| Compound | Symmetry | Functional | Computed minimum direct energy gap [eV] |
|---|---|---|---|
| tetragonal In5P4As | I-4m2 | RPBE | 0.326 |